Calculated properties

DyRhBi [F-43m] by linear response in PBEsol → electron-phonon coupling strength 0.55
TiIn3 [I4/mmm] by linear response in PBEsol → electron-phonon coupling strength 0.19